We ran B3LYP on a Cs_K center in FrK2As in Fm-3m (1 in 16) and found that its calculated width of the largest electronic gap close to EF is 1.212 eV and its calculated E_LUMO − E_HOMO is 1.212 eV.